Simulation summary

We ran DFT-PBE on lithium bismuthate (LiBiO$_{3}$) in R3c and found that its E$_{form}$ is -1.21 eV per atom.